First-principles data

With optB88-vdW//r²SCAN+rVV10, we obtain for the reaction [C3H7O]* + Hf(NMe2)4 → NMe2* + [C3H7O]Hf(NMe2)3 (Hf(NMe2)4 = tetrakis(dimethylamido)hafnium) at a full inhibitor layer of isopropanol (bound by iPrOH → C3H7O* + ½ H2; 3.4 per nm²) on Cu (111), bare (1.48 nm² surface unit cell) (remark: not checked against measurements; from a constrained structure, not a true saddle) a transition-state energy (relative to the separated reactants) of -0.08 eV and an activation barrier (from the adsorbed state) of 0.75 eV.